First-principles data

According to r2SCAN, CeGa₆Pd (space group P4/mmm, #123) (-3% biaxial strain in (100), no Poisson relaxation) (remark: doubtful: the average over energy may be far from the value at the Fermi level itself, and can even change the other way) has a density of states within about 0.2 eV of the Fermi level of 0.563 states/eV per atom.
According to r2SCAN, CSi (space group P6₃/mmc, #194) has a density of states within about 0.2 eV of the Fermi level of 0.072 states/eV per atom and an energy relative to the P3m1 structure of 859.7 meV/atom.
At the MS2 level, Al₂Pt (space group P4/mmm, #123) shows a density of states within about 0.2 eV of the Fermi level of 0.429 states/eV per atom.
According to AM05, delta-WN (space group P-6m2) has a density of states within about 0.2 eV of the Fermi level of 0.484 states/eV per atom, a mean Fermi velocity of 7.428 10⁵ m/s, a Drude plasma energy (mean over directions) of 8.537 eV, a Drude plasma energy (in the basal plane) of 8.294 eV, a Drude plasma energy (along c) of 9.005 eV and a resistivity times mean free path, ρλ (mean over directions) of 5.212 10⁻¹⁶ Ω m².